Simulation summary

Compound & Case & Theory & Remark & Result \\
\hline
wurtzite AlN & gallium dopant on an aluminum site next to hydrogen in an interstitial position, charge 0, spin 1/2, about Cs symmetry, nucleus: Al with 4 N at 1.88 to 1.90 Å, 3.97 Å from the atom with the most spin & r²SCAN on HSE06 geometries & this charge is never the stable one; the isotropic part lacks core polarization & isotropic hyperfine parameter a for ²⁷Al 27.9 MHz; b(²⁷Al) = (A∥ − A_iso)/2 2.82 MHz \\
amorphous Ga2O3 & Ga atom (bonded to 5 O; to 4 O without the defect; 3.69 Å from the defect) at an O vacancy (charge +2; the missing O was bonded to 3 Ga; nearest metals Ga at 2.0 Å, Ga at 2.2 Å, Ga at 2.6 Å, Ga at 3.1 Å and Ga at 3.4 Å) & HSE06 on r²SCAN geometries & such values missed their lab check; a learned potential made the glass & C_Q(⁷¹Ga) 11.6 MHz \\
GaN (space group P63mc) doped with 2.7×10²¹ cm⁻³ Zr (6.25% of the Ga sublattice) & periodic array of neutral dopants, at the undoped r2SCAN lattice, no spin-orbit coupling & TASK on r²SCAN geometries & not checked against measurements; dopant states pin the Fermi level, so the carrier count is an estimate & mean position of the second-lowest majority-spin-channel Zr-d state in the conduction band with respect to the valence-band top 5.00 eV; minimum energy of the second-lowest majority-spin Zr d band within the conduction band, measured from the valence-band edge 4.94 eV; top of the second-lowest majority-spin Zr d-derived conduction-band level, measured from the valence band maximum 5.11 eV; occupation of the second-lowest Zr-d state within the conduction band (majority-spin channel) 0.0 %; localisation on Zr of the next-to-lowest majority-spin Zr d level in the conduction band 71 % \\
amorphous InGaZnO_x (In/Ga/Zn molar ratio 10/1/1) & O atom (neighbours In at 2.11 Å (which has 5 O), In at 2.20 Å (6 O), In at 2.24 Å (6 O), In at 2.27 Å (6 O)), defect-free, quenched sample 5, 1 eV broadening, energy scale calibrated to ZnO's measured peak & LAK with a full core hole on r²SCAN geometries & such values missed their lab check; a learned potential made the glass & O K-edge XANES onset energy at σ = 0.25 Mb 531.71 eV; intensity-weighted mean energy of the O K-edge absorption (528–548 eV) 538.26 eV; photon energy of the 1st of 3 absorption maxima at the oxygen K edge 533.3 eV; energy of the 2nd of 3 maxima in the oxygen K-edge X-ray absorption spectrum 535.1 eV; energy of the 3rd of 3 absorption maxima at the oxygen K edge 536.9 eV \\
free-standing (101) slab of polar orthorhombic (Pca21) Hf0.5Zr0.5O2 with 4 cation layers & polar axis c, Hf and Zr in alternate planes, 1×2 cell, with 1 × (O²⁻ added on the positive face and O²⁻ taken off on the negative face) per 74 Å² cell & one-shot HSE06 on r²SCAN+rVV10 orbitals and geometries & not checked against measurements; it may have no barrier to the lower form; only metastable; the k-mesh can miss a band edge & electron affinity χ of the positively poled surface 2.39 eV; EA (negative polar face) 2.37 eV \\
the gas-phase ligand exchange CoCl2 + Si2H6 → CoHCl + SiH3SiH2Cl & - & PW6B95-D3(BJ)//ωB97X-D3(BJ) & not checked against measurements & heat of reaction ΔH at 298 K 72.0 kJ mol⁻¹ \\
gas-phase TS for protolytic formation of GeF4 from GeHF3 and HF with release of H2 & singlet path & ωB97X-D3(BJ) & - & d(Ge–H) of the breaking bond 1.77 Å; Mayer bond order of the breaking Ge–H bond 0.48; d(H–F) of the breaking bond 1.23 Å; Mayer bond order of the breaking H–F bond 0.34; forming Ge–F bond length 1.93 Å; Mayer bond order of the incipient Ge···F bond 0.58 \\
Mo thermal ALD on Mo(111) (precursor: Mo(C6H5C2H5)2, reactant: HCOOH) & doses: 10 Pa for 2 s then 100 Pa for 10 s, with 5 s purges, PhEt: ethylbenzene & a mean-field microkinetic model on r²SCAN+rVV10//rev-vdW-DF2 (worse than guessing on published processes) & this model missed its lab check; the precursor already loosens a ligand as it lands; the model has no sink for the precursor's carbon, so any that stays limits growth; saturation is unsure, as dense layers rebuild the surface; self-limited growth, with solid MoO2 favoured; not yet steady; growth that counts as self-limited may still rise with the dose & net areal density of Mo atoms added per cycle at 100 °C 29 atoms/nm²; net areal density of Mo atoms added per cycle at 200 °C 17 atoms/nm² \\
COOH(ads) on Ru(0001) at a preadsorbed p-cymene coverage of 0.6 nm⁻² & 1.59 nm² cell, cymene: p-cymene & optB88-vdW//rev-vdW-DF2 & the same calculation in rev-vdW-DF2 missed its lab check on clean surfaces; the clean surface's cell may differ in width & weakening of adsorption relative to the clean surface (positive if weaker) -0.14 eV \\
wurtzite OZn & silver dopant on a zinc site next to a vacant zinc site, net spin 2 μB at charge +1 and 1 μB at charge 0 & hybrid DFT (HSE06) & the spin is unsure; from an extrapolated curve; such values missed their lab check & reorganization energy in charge state +1, from the optimized geometry of charge state 0 0.59 eV; electron–phonon coupling strength (Huang–Rhys factor) in charge state +1, from the geometry of charge state 0 22 \\
(101) surface of α-cristobalite SiO2 with 4.9 Q³ silanols/nm² & band of the skeletal bend at N bonded to two C and Hf (mixed with the skeletal bend at Hf bonded to three N and two O; the 2nd highest in wavenumber of 3 such; 2 modes per cell) at the reacting site after the step O-H* + Hf(NEt2)4 → O-Hf(NEt2)3* + HNEt2, 1.6 nm² cell & DFT-PBEsol & not checked against measurements; the product may have lower forms; less sure, as it couples to atoms that were held & infrared band strength per cell for out-of-plane polarisation 19 km/mol \\
BN in the cubic F-43m structure with 1.56% of the N atoms replaced by C (1.3×10²¹ cm⁻³) & periodic array of neutral dopants, at the undoped r2SCAN lattice, site symmetry 3m, no spin-orbit coupling & TASK on r²SCAN geometries & not checked against measurements; another form is close in energy, and other methods may prefer it & calculated centre of gravity of the minority-spin impurity band in the band gap above the top of the valence band 0.56 eV; calculated lowest energy of the in-gap impurity band in the minority-spin channel with respect to the valence band edge 0.25 eV; calculated upper limit of the minority-spin band of impurity gap states above the valence-band maximum (VBM) 0.81 eV; band filling of the minority-spin impurity states in the gap 0.0 %; degree of localisation on C of the minority-spin impurity band in the gap 25 %; weight on the first coordination shell of C of the minority-spin impurity band (IB) within the bandgap 18 % \\